Computed values

HSE03 gives Ni8Sn (space group I4/mmm) (+1.5% biaxial strain in the (001) plane) (remark: doubtful: it relaxed to a cell whose proportions differ from the given one's by over 8%) a net magnetization of 0.6 μB per atom.